{"compound": "LuSc₃O₆", "space_group": "R-3", "method": "GGA-PBEsol", "calculated VBM–CBM gap [eV]": 3.97}
{"compound": "BaLaTe₂", "space_group": "R-3m", "system": "under biaxial strain of +2% in the (0001) plane, other dimensions fixed", "method": "SevenNet-0 (machine-learned potential)", "energy relative to the unstrained structure [meV atom⁻¹]": 7.897, "average in-plane stress (σ_xx + σ_yy)/2 (tensile > 0) [GPa]": 1.540}
{"compound": "YZrB₄", "space_group": "P6/mmm", "method": "GGA-PBEsol", "ΔE_f [eV per atom]": -0.87}
{"compound": "LaYSn₂", "space_group": "P4/mmm", "system": "cell parameters taken from LaYAl₂", "method": "GGA-PBEsol", "DOS within ~0.2 eV of E_F [states/eV per atom]": 1.309, "mean Fermi speed [10⁵ m/s]": 3.148, "ħω_p (directional average) [eV]": 4.559, "Drude plasma frequency for light polarized in the basal plane [eV]": 4.575, "c-axis unscreened plasma energy [eV]": 4.526, "directionally averaged resistivity–mean free path product [10⁻¹⁶ Ω m²]": 9.246}
{"compound": "Ca₂IrH₅", "space_group": "I4mm", "method": "N12-SX", "mean atomic volume [Å3/atom]": 11.7}
{"compound": "BeTe", "space_group": "P4₂/mnm", "system": "under 4 GPa pressure", "experiment": "BeTe (zinc blende, F-43m) at ambient pressure: band gap = 2.8 eV (300 K, indirect, optical reflection)", "method": "HSE", "calculated VBM–CBM gap [eV]": 2.39}
{"compound": "ScRh₂Ni", "space_group": "P4/mmm", "system": "cell parameters taken from ScRh₂Pt", "method": "GGA-PBEsol", "DOS within ~0.2 eV of E_F [states/eV per atom]": 1.216, "mean Fermi speed [10⁵ m/s]": 3.041, "maximum local spin moment [Bohr magnetons]": 0.000, "ħω_p (directional average) [eV]": 5.129, "Drude plasma frequency for light polarized in the basal plane [eV]": 5.215, "c-axis unscreened plasma energy [eV]": 4.954}
{"compound": "NaAgTiF6", "space_group": "P312", "method": "r²SCAN", "mass per unit volume [g/cc]": 3.710, "average nearest-neighbour interatomic distance [Å]": 1.997, "a-axis length [Å]": 5.689, "average nearest-neighbor distance at the 6-coordinate Na site [Å]": 2.385}
{"compound": "MgZr2Au3", "space_group": "P4/mmm", "method": "HSE", "softest optical mode frequency at q = 0 (negative if unstable) [cm-1]": 56.21}
{"compound": "SrH₂PbO₂BrCl", "space_group": "Cm", "system": "uniaxial strain ε = +1% along [100]", "method": "PET-OMat-S (machine-learned potential)", "mean atomic volume [Å3/atom]": 19.7}
{"compound": "Li₂SrS₂", "space_group": "P-3m1", "method": "GGA-PBEsol", "direction-averaged n(0)": 2.108, "signed birefringence (n_ε − n_ω)": -0.008}
{"compound": "SrAg2Te2", "space_group": "P-3m1", "method": "HISS+SOC", "softest optical mode frequency at q = 0 (negative if unstable) [cm-1]": 38.29}
{"compound": "CaCd₂ZnSe₄", "space_group": "R3m", "method": "PET-MAD-S 1.6 (machine-learned potential)", "mean atomic volume [Å3/atom]": 28.8}
{"compound": "Ti₈CN", "space_group": "Fm-3m", "method": "GGA-PBEsol", "DOS within ~0.2 eV of E_F [states/eV per atom]": 1.220}
{"compound": "Si₇C", "space_group": "Pmm2", "method": "SevenNet-0 (machine-learned potential)", "softest optical mode frequency at q = 0 (negative if unstable) [cm-1]": 124.9}
{"compound": "MgSi₂O₅", "space_group": "Cmcm", "method": "GGA-PBEsol", "orientationally averaged effective hole mass (harmonic average) [m₀]": 2.652, "VRH shear modulus G [GPa]": 83.78, "aggregate Young's modulus Y (VRH) [GPa]": 216.4, "Hill-averaged Poisson ratio": 0.292, "polycrystalline longitudinal sound velocity [km/s]": 9.014}